First-principles data

Task: estimate the HSE06 ΔSCF on r2SCAN+rVV10 geometries result for an N atom (bonded to 2 C and Si) of intact adsorbed SiMe2(NMe2)2 on (001) facet of monoclinic-phase HfO$_{2}$, fluorinated to 7.6 bridging F per nm² (adsorbed at an areal density of 0.95/nm²) (remark: its lab check passed, but had no case like this; one of several forms of this termination; the surface is metastable, as it has a lower form).
Answer: N 1s binding energy (referenced to the vacuum level of the adsorbate-free surface, calibrated to one measured line) 404.16 eV

Task: estimate the HSE06 ΔSCF on r2SCAN+rVV10 geometries result for an Al atom (bonded to 3 Cl, and to O of the surface) of intact adsorbed AlCl3 on α-cristobalite SiO$_{2}$(101) with 4.9 Si-H sites per nm² (adsorbed at an areal density of 0.61/nm²) (remark: its lab check passed, but had no case like this; its calibration, in a metal, may not carry over).
Answer: Al 2p3/2 binding energy (referenced to the vacuum level of the adsorbate-free surface, calibrated to one measured line) 80.62 eV